DFT results

compound; case; method; remark; result
reaction H2* + Cl* → HCl* + H* on Ru/Si-terminated CsCl-type RuSi(110); -; rev-vdW-DF2; not checked against measurements; reaction energy E_rxn, non-interacting separate adsorbates 0.63 eV
a-Si3N4 surface bearing 4.3 NH2 groups and 4.3 NH groups per nm²; "reaction N-H* + Ru(EtCp)2 → N-Ru(EtCp)* + EtCpH (Ru(EtCp)2 = bis(ethylcyclopentadienyl)ruthenium) at a full inhibitor layer of butanoic acid (bound by nPrCOOH + NH2* → C4H7O2* + NH3; 4.3 per nm²), less one molecule per cell,, slab cell with a surface area of 1.16 nm²"; HSE06-D3(BJ)//r²SCAN+rVV10; "not checked against measurements; its edge-sharing tetrahedra may be unusually reactive; one patch of a glass that a learned potential made; the slab has a lower form"; ΔE, separated reactants → adsorbed products 2.16 eV
Ru(0001) with 1.0 F per nm² on its terrace; etch step *RuF3 + *F → RuF4(g) (the Ru is an adatom, and takes F from the terrace), 1.01 nm² cell; RPBE//r²SCAN+rVV10; "not checked against measurements; the open-shell product is less sure"; ΔE to the separated products 2.93 eV
amorphous SiO2 with 4.1 OH per nm²; "reaction Ru(tmm)(CO)3 → Ru(tmm)(CO)2* + CO (Ru(tmm)(CO)3 = tricarbonyl(trimethylenemethane)ruthenium) at a full inhibitor layer of benzotriazole (bound by benzotriazole + OH* → C6H4N3* + H2O; 2.1 per nm²), less one molecule per cell,, 1.45 nm² cell"; rev-vdW-DF2//r²SCAN+rVV10; "not checked against measurements; one patch of a glass that a learned potential made; the reference layer relaxed to a lower form; the slab has a lower form"; "ΔE, separated reactants → adsorbed products 0.96 eV; reaction energy from the separated reactants to the separated products 1.20 eV"
the reaction Ta(HI)(NH)I2* → Ta(NH)I2* + HI* on N-terminated ε-TaN(10-11); -; optB88-vdW//rev-vdW-DF2; this method puts whole depositions too far uphill; reaction energy E_rxn, non-interacting separate adsorbates -1.03 eV
the reaction Al(C2H5)3* + RuCl2(CO)3* → Al(C2H5)3Cl* + RuCl(CO)3* on Al-terminated RuAl(100); -; rev-vdW-DF2; "this method puts whole depositions too far uphill; a pose with a barely broken bond is lower"; reaction energy E_rxn, non-interacting separate adsorbates -0.43 eV
bare W(110) slab; "reaction Mo(NMe2)4 → Mo(NMe2)3* + NMe2* (Mo(NMe2)4 = tetrakis(dimethylamido)molybdenum) at a full inhibitor layer of butanethiol (bound by BuSH → C4H9* + S* + ½ H2; 2.7 per nm²), less one molecule per cell,, slab cell with a surface area of 1.48 nm²"; optB88-vdW//r²SCAN+rVV10; "not checked against measurements; the inhibitors move aside, over an unknown barrier"; ΔE, separated reactants → adsorbed products -2.24 eV
bare Cu(111) slab; "reaction C6H6N* + H2 → aniline + H* at a full inhibitor layer of aniline (bound by aniline → C6H6N* + ½ H2; 5.4 per nm²), slab cell with a surface area of 1.48 nm²"; r²SCAN+rVV10; this method missed its lab check on layers' densities and losses; "ΔE, separated reactants → adsorbed products -0.51 eV; reaction energy from the separated reactants to the separated products 0.43 eV; reaction energy including product desorption, relative to the separated reactants, with the surface annealed 0.11 eV; ΔE_des (gaseous product) 0.94 eV"